[MACE-MPA-0 (machine-learned potential)] SrTa2S6 (P-31m): Voigt–Reuss–Hill shear modulus = 15.31 GPa, E_VRH = 41.16 GPa, elastic stiffness c11 = 88.89 GPa, elastic stiffness c12 = 39.98 GPa, elastic stiffness c13 = 28.19 GPa, elastic stiffness c33 = 49.00 GPa